First-principles data

When AlH5K2 (space group P4/mmm) is calculated with DFT (LDA), the elastic constant C13 is 13.89 GPa, the elastic constant C33 is 76.97 GPa, the elastic constant C44 is 21.03 GPa, the Poisson's ratio (Hill average) is 0.205, the longitudinal speed of sound in a polycrystal is 5.526 km/s and the transverse speed of sound in a polycrystal is 3.366 km/s.
We ran DFT-HSE06 on CuIr2Zn (space group P4mm) and found that its elastic constant C13 is 152.4 GPa, its elastic constant C33 is 205.3 GPa, its elastic constant C44 is 108.3 GPa, its Poisson's ratio (Hill average) is 0.282, its longitudinal speed of sound in a polycrystal is 4.589 km/s and its transverse speed of sound in a polycrystal is 2.529 km/s.
When AsCl6Li2Tl (space group R-3) is calculated with DFT-PBEsol, the elastic constant C13 is 9.89 GPa, the elastic constant C33 is 28.49 GPa, the elastic constant C44 is 6.95 GPa, the Poisson's ratio (Hill average) is 0.279, the longitudinal speed of sound in a polycrystal is 3.105 km/s and the transverse speed of sound in a polycrystal is 1.720 km/s.
When CdMgO4Zn2 (space group P-42m) is calculated with DFT-PBEsol, the elastic constant C13 is 115.7 GPa, the elastic constant C33 is 146.2 GPa, the elastic constant C44 is 50.41 GPa, the Poisson's ratio (Hill average) is 0.382, the longitudinal speed of sound in a polycrystal is 5.622 km/s and the transverse speed of sound in a polycrystal is 2.457 km/s.
When BeCdS4Zn2 (space group R3m) is calculated with DFT-PBEsol, the elastic constant C13 is 48.74 GPa, the elastic constant C33 is 154.6 GPa, the elastic constant C44 is 25.92 GPa, the Poisson's ratio (Hill average) is 0.322, the longitudinal speed of sound in a polycrystal is 5.308 km/s and the transverse speed of sound in a polycrystal is 2.720 km/s.
We ran DFT-PBEsol on CuScSe2 (space group P-421m) and found that its elastic constant C13 is 58.10 GPa, its elastic constant C33 is 95.11 GPa, its elastic constant C44 is 44.71 GPa, its Poisson's ratio (Hill average) is 0.281, its longitudinal speed of sound in a polycrystal is 4.634 km/s and its transverse speed of sound in a polycrystal is 2.558 km/s.
When Al2WO6 (space group P-31m) is calculated with DFT-PBEsol, the elastic constant C13 is 167.8 GPa, the elastic constant C33 is 431.5 GPa, the elastic constant C44 is 218.3 GPa, the Poisson's ratio (Hill average) is 0.226, the longitudinal speed of sound in a polycrystal is 8.583 km/s and the transverse speed of sound in a polycrystal is 5.110 km/s.
When Ca2MgTe3 (space group P-3m1) is calculated with vdW-DF3-opt2, the elastic constant C13 is 28.00 GPa, the elastic constant C33 is 73.41 GPa, the elastic constant C44 is 30.88 GPa, the Poisson's ratio (Hill average) is 0.245, the longitudinal speed of sound in a polycrystal is 4.144 km/s and the transverse speed of sound in a polycrystal is 2.409 km/s.